| formula | symmetry | theory | result |
|---|---|---|---|
| Ba2Pd6GaP | R-3m | r2SCAN | position of the reflectivity dip 600 nm; reflectance at the dip minimum 47 % |
| NiCrV4O12 | P1 | HSE06 | calculated minimum vertical gap between the valence and conduction bands 1.54 eV |